Computed values

ruthenium monoboride (RuB), (10-10)-oriented film, thickness ~12 Å, Ga replacing the outermost B atoms / hybrid DFT (HSE06) (remark: doubtful) / work function Φ: 4.14 eV
monoclinic ordered Sn0.6Ge0.4 (C2) / mBEEF / DOS near EF (about ±0.4 eV): 0.084 states/eV per atom